Calculations on Ga$_{2}$Si$_{2}$O$_{7}$ in C2/m, #12 with r2SCAN meta-GGA yield a calculated least direct gap of 4.56 eV. With r²SCAN+rVV10 with HSE06 band edges, we obtain for a lead titanate (100) [P4mm]/PZT 50/50 (110) [I4mm] [perovskite (100)] stack a valence offset (film less substrate) of 0.0933 eV.